Simulation summary

Compound	Space group	Method	Enthalpy of formation [eV atom⁻¹]
MgV5Ru6	Immm	r²SCAN	-0.33